[RPBE//rev-vdW-DF2] cobalt monosilicide (CoSi) in No. 198, (100) facet, outer planes as cut: Co/Si/CoSi/Co at depths of 0.0/0.1/0.9/2.2 Å (remark: not checked against measurements): surface energy σ = 1.71 J/m²
[r2SCAN] fcc iridium in No. 225, iridium-vacancy-assisted migration of iridium-site copper, path: the lowest for long-range travel (remark: a rival form or path lies close; the same calculation in PBEsol missed its lab check): lowest principal value of the migration dipole tensor, P_saddle − ⟨P_ground⟩ with the ground state averaged over its orientations (positive when it dilates the lattice) = -2.1 eV, intermediate principal component of the activation elastic dipole, saddle point minus orientation-averaged ground state (positive if it expands the crystal) = 3.5 eV, highest principal value of the activation elastic dipole tensor (saddle point minus orientation-averaged ground state, positive for expansion) = 14.7 eV
[vdW-DF2] hexafluoroacetylacetone (enol) adsorbed on bare Mo(110), 0.89 intact molecules per nm² (remark: the same calculation in r2SCAN+rVV10 missed its lab check): adsorption energy, defined as E(adsorbate/surface) − E(surface) − E(free adsorbate) = -2.13 eV
[r2SCAN+rVV10] TiN(111), with a full layer of O in the places of the next N, after adsorbing 12.9 F per nm², simulation cell with a 0.93 nm² cross-section parallel to the surface (remark: a rebuilt layer, which a real surface needn't reach): mean Bader charge before the modification, lifted surface Ti bonded to 3 F of the added atoms = 2.09 e, mean q_Bader(Ti) after modification, lifted surface Ti bonded to 3 added F atoms = 2.42 e, initial mean length of the Ti–O back bonds that survive modification, for surface Ti that ends up lifted and bonded to 3 added F = 1.957 angstrom, avg. Ti–O backbond length, post-modification (intact bonds only, raised surface Ti with 3 added F attached) = 2.017 angstrom
[r2SCAN+rVV10] Si(111), with one H on each top Si atom, etch step (*Si)3Si• + FNO(g) → (*Si)3SiF + NO(g) (the dangling bond taking F from FNO), 1.15 nm² cell (remark: its k-points omit Γ, so the gap may be too wide): slab valence band maximum (VBM) including surface states, relative to vacuum, before reaction = -5.06 eV, vacuum-aligned LUMO level of the starting slab = -3.96 eV
[rev-vdW-DF2] Ru(CH2CHCHCH) on Ru(10-15): net adsorbate charge (Bader partitioning of the electron density) = -0.42 e, ΔΦ (after minus before adsorption) at one adsorbate per 1.35 nm² = -0.32 eV, top harmonic vibrational frequency of the adsorbed species = 3067 cm⁻¹
[ωB97M-V//ωB97X-D3(BJ)] the gas-phase dissociation AlCl(NMe3)⁺ → Al(NMe3) + Cl⁺ (remark: not checked against measurements): fragmentation energy at 0 K = 11.35 eV
[ωB97M-V//ωB97X-D3(BJ)] gas-phase ion-pair formation e⁻ + Hf(NH2)(NMe2) → Hf(NMe2)⁺ + NH2⁻ + e⁻ (remark: not checked against measurements): thermodynamic energy threshold E_thr at 0 K = 9.64 eV